Calculated properties

ferroelectric TaLiO₃, silver replacing lithium by r2SCAN → d_min(Ag–O), q = +1 2.12 angstrom, off-center distance of the Ag dopant, charge state +1 0.04 angstrom, d_min(Ag–O), q = 0 2.19 angstrom, off-center distance of the Ag dopant, charge state 0 0.47 angstrom